DFT results

- InAl4As3Sb2 in Cm, neutral Sb vacancy (site 2 of 2), 30-atom cell: LDA calculated energy separation between the highest filled and lowest empty states 0.000 eV
- CuInS2 (copper indium sulfide) in Pnma, (0 1 0) slab, 9.5 Å film: r2SCAN γ_surf 0.49 J m⁻²